* ScH₃O₃ [P6₃, hexagonal], at the lattice parameters of YH₃O₃: PBEsol mean distance to the nearest neighbour 1.152 Å, mean distance from the Sc site to its 12 nearest neighbours 2.449 Å
* Ni₃PtGe₂Si₂ [Pm, monoclinic], -1.5% (001) biaxial strain, out-of-plane dimension fixed: PBE mean distance to the nearest neighbour 2.335 Å, shortest distance from Si to its first shell of neighbours 2.241 Å, longest distance from Si to its first shell of neighbours 2.736 Å
* SnS [Pnma], on the lattice of SnSe: rVV10 mean distance to the nearest neighbour 2.671 Å, mean distance from the S site to its 3 nearest neighbours 2.729 Å
* TaSi₂CGe₂ [P3m1, trigonal], -4.5% (0001) biaxial strain, out-of-plane dimension fixed: PBE mean distance to the nearest neighbour 2.133 Å, shortest distance from C to its first shell of neighbours 1.899 Å, longest distance from C to its first shell of neighbours 2.036 Å
* TaCo3 [R-3m], +2.4% biaxial strain in the (0001) plane, other dimensions held: PBEsol mean distance to the nearest neighbour 2.491 Å, shortest distance from Ta to its first shell of neighbours 2.561 Å, longest distance from Ta to its first shell of neighbours 2.609 Å
* Mn₂CaAs₂ [P3̄m1, trigonal], +2% (0001) biaxial strain, out-of-plane dimension fixed: PBE mean distance to the nearest neighbour 2.577 Å, shortest distance from Ca to its first shell of neighbours 3.061 Å, longest distance from Ca to its first shell of neighbours 3.061 Å
* Ga₅InAs₆ [Pmm2, orthorhombic], shear strain of +6.75% between the [001] and [100] directions: PBEsol mean distance to the nearest neighbour 2.444 Å, shortest distance from As to its first shell of neighbours 2.427 Å, longest distance from As to its first shell of neighbours 2.615 Å
* ordered Mg₀.₅Zn₀.₅SiO₃ [C2/c, monoclinic], shear strain of +1.5% between the [100] and [010] directions: r2SCAN mean distance to the nearest neighbour 1.695 Å, shortest distance from Zn to its first shell of neighbours 1.936 Å, longest distance from Zn to its first shell of neighbours 2.043 Å
* ordered CuGa₀.₅Al₀.₅Se₂ [I4̄, tetragonal], -1.5% strain along the [001] axis, no transverse cell relaxation: PBE mean distance to the nearest neighbour 2.428 Å, shortest distance from Se to its first shell of neighbours 2.423 Å, longest distance from Se to its first shell of neighbours 2.456 Å
* WTiC [Pna21], +1.5% biaxial strain in the (001) plane, other dimensions held: PBE mean distance to the nearest neighbour 2.129 Å, shortest distance from W to its first shell of neighbours 2.124 Å, longest distance from W to its first shell of neighbours 2.151 Å
* SnCa₂Sb [Amm2, orthorhombic], +2.4% (010) biaxial strain, out-of-plane dimension fixed: PBEsol mean distance to the nearest neighbour 3.148 Å, shortest distance from Ca to its first shell of neighbours 3.234 Å, longest distance from Ca to its first shell of neighbours 3.290 Å
* PtCo₃Fe₂ [Cmmm, orthorhombic], -3% strain along the [001] axis, no transverse cell relaxation: PBEsol mean distance to the nearest neighbour 2.386 Å, shortest distance from Pt to its first shell of neighbours 2.462 Å, longest distance from Pt to its first shell of neighbours 2.853 Å
* phi-In₂Ag [I4/mcm, tetragonal], +3.6% (100) biaxial strain, out-of-plane dimension fixed: PBEsol mean distance to the nearest neighbour 2.954 Å, shortest distance from In to its first shell of neighbours 2.984 Å, longest distance from In to its first shell of neighbours 3.761 Å
* ZrAsBr, two-dimensional crystal, uniaxial strain of +2.4% in the sheet plane, transverse to the shortest primitive vector, no Poisson relaxation: LDA mean distance to the nearest neighbour 2.659 Å, height between the outermost atoms 3.179 Å, shortest distance from Zr to its first shell of neighbours 2.575 Å, longest distance from Zr to its first shell of neighbours 2.859 Å
* Pb₃S₂Te [I4/mmm, tetragonal], -1.5% strain along the [001] axis, no transverse cell relaxation: LDA mean distance to the nearest neighbour 2.884 Å, shortest distance from Pb to its first shell of neighbours 2.835 Å, longest distance from Pb to its first shell of neighbours 3.104 Å
* NiTa₂Se₅, two-dimensional crystal, in-plane εxx = εyy = +1.5%: PBE mean distance to the nearest neighbour 2.485 Å, height between the outermost atoms 4.297 Å, shortest distance from Ta to its first shell of neighbours 2.574 Å, longest distance from Ta to its first shell of neighbours 2.852 Å
* Bi3SbTe6, sheet, +3.2% biaxial strain in its plane: r2SCAN mean distance to the nearest neighbour 3.078 Å, height between the outermost atoms 7.285 Å, shortest distance from Bi to its first shell of neighbours 3.047 Å, longest distance from Bi to its first shell of neighbours 3.359 Å
* WLi₄O₄ [I4/m, tetragonal], -1.5% strain along the [100] axis, no transverse cell relaxation: PBEsol mean distance to the nearest neighbour 1.896 Å, shortest distance from Li to its first shell of neighbours 1.891 Å, longest distance from Li to its first shell of neighbours 2.044 Å
* Sn₂MgO₃ [P3m1, trigonal], at the lattice parameters of MgZn₂O₃: PBEsol mean distance to the nearest neighbour 1.964 Å, mean distance from the Sn site to its 4 nearest neighbours 2.114 Å
* MoSiC₂ [P3m1, trigonal], +2.4% (0001) biaxial strain, out-of-plane dimension fixed: PBE mean distance to the nearest neighbour 1.969 Å, shortest distance from C to its first shell of neighbours 1.931 Å, longest distance from C to its first shell of neighbours 2.131 Å
* BiSbO₄ [Cmmm, orthorhombic], +2.4% strain along the [010] axis, no transverse cell relaxation: PBE mean distance to the nearest neighbour 2.078 Å, shortest distance from Sb to its first shell of neighbours 1.979 Å, longest distance from Sb to its first shell of neighbours 2.109 Å
* TiZnO₃ [R3̄, rhombohedral], at the lattice parameters of CdTiO₃: PBEsol mean distance to the nearest neighbour 1.924 Å, mean distance from the Zn site to its 6 nearest neighbours 2.335 Å
* ordered W₀.₂₅Mo₀.₇₅Te₂ [Imm2, orthorhombic], +1% strain along the [100] axis, no transverse cell relaxation: rev-vdW-DF2 mean distance to the nearest neighbour 2.732 Å, shortest distance from W to its first shell of neighbours 2.733 Å, longest distance from W to its first shell of neighbours 2.741 Å
* CoCuMn₂Ge₂ [P6̄m2, hexagonal], +1.6% strain along the [11̄00] axis, no transverse cell relaxation: PBE mean distance to the nearest neighbour 2.458 Å, shortest distance from Mn to its first shell of neighbours 2.598 Å, longest distance from Mn to its first shell of neighbours 2.768 Å
* TaSiC₂ [P6₃mc, hexagonal], +3.6% (0001) biaxial strain, out-of-plane dimension fixed: PBEsol mean distance to the nearest neighbour 2.008 Å, shortest distance from Si to its first shell of neighbours 1.985 Å, longest distance from Si to its first shell of neighbours 1.986 Å
* SnBi2Te4, sheet: PBEsol mean distance to the nearest neighbour 3.079 Å, height between the outermost atoms 11.16 Å, lattice constant a 4.374 Å, mean distance from the Bi site to its 6 nearest neighbours 3.143 Å
* PdNiIn3 [P3m1], +1.5% uniaxial strain along [11-20], other dimensions held: PBEsol mean distance to the nearest neighbour 2.683 Å, shortest distance from Ni to its first shell of neighbours 2.649 Å, longest distance from Ni to its first shell of neighbours 3.036 Å
* AlIn₂ScO₆ [R3, rhombohedral], at the lattice parameters of ScGa₂AlO₆: PBE mean distance to the nearest neighbour 1.909 Å, mean distance from the In site to its 6 nearest neighbours 2.127 Å
* Nb₃ZrO₈ [Pm, monoclinic], at the lattice parameters of ZrTi₃O₈: PBEsol mean distance to the nearest neighbour 1.910 Å, mean distance from the Nb site to its 5 nearest neighbours 1.993 Å
* MnBaSb₂ [I4/mmm, tetragonal], +1.5% strain along the [110] axis, no transverse cell relaxation: PBEsol mean distance to the nearest neighbour 3.007 Å, shortest distance from Ba to its first shell of neighbours 3.540 Å, longest distance from Ba to its first shell of neighbours 3.930 Å
* AlCuSe₂ [I4̄2d, tetragonal], at the lattice parameters of CuAlS₂: PBE mean distance to the nearest neighbour 2.303 Å, mean distance from the Se site to its 4 nearest neighbours 2.306 Å
* Sn₂Pb₃S₅ [C2/m, monoclinic], shear strain of +3.38% between the [100] and [010] directions: r2SCAN mean distance to the nearest neighbour 2.820 Å, longest distance from Sn to its first shell of neighbours 3.278 Å